Simulation summary

r2SCAN meta-GGA gives hexagonal CrGeNb [P$\bar{6}$2m] a calculated band gap of 0.00 eV.
HSE06 hybrid DFT predicts that orthorhombic BiO$_3$Rb [Cmcm] has a calculated band gap of 1.98 eV.
DD-r2SCANH with spin-orbit coupling predicts that orthorhombic As$_3$Rb$_2$ [Fmmm] has a calculated band gap of 1.46 eV.
HSE06 hybrid DFT gives cubic AsF$_3$Sr$_3$ [Pm$\bar{3}$m] a calculated band gap of 2.52 eV.
an optimally tuned hybrid with spin-orbit coupling predicts that tetragonal CdIn$_2$Se$_4$ [I$\bar{4}$2m] has a calculated band gap of 1.88 eV. As measured, CdIn2Se4 (α, P-42m) has a band gap of 1.55 eV (indirect, photoconductivity).
HSE06 hybrid DFT gives anti-bixbyite Be$_3$P$_2$ a calculated band gap of 1.47 eV.
an optimally tuned hybrid with spin-orbit coupling predicts that tetragonal La$_2$O$_2$Te [I4/mmm] has a calculated band gap of 3.03 eV.
HSE06 hybrid DFT gives orthorhombic AlBrTe [Pnma] a calculated band gap of 3.69 eV.